Calculated properties

Q: What does r2SCAN + spin-orbit coupling give for fluorite-type yttrium(II) hydride (r2SCAN structure)?
A: The mean Fermi velocity is 6.93 ×10⁵ m/s.